Relaxed structures from a DFT study of the gas-phase protolysis ZrH2Cl2 + H2 → ZrH3Cl + HCl

They can include metastable forms and fragments. Learned potentials proposed many of the starting structures.

The products' complex (2 Cl, 4 H and 1 Zr atoms, singlet), relaxed in ωB97X-D3(BJ):
7
pbc="F F F"
Zr 0.668 -0.222 -0.055
Cl 2.839 -1.042 0.114
Cl -1.854 0.813 -0.533
H -0.399 -1.649 0.434
H 0.55 0.327 -1.817
H -2.386 0.668 0.63
H 0.582 1.106 1.226
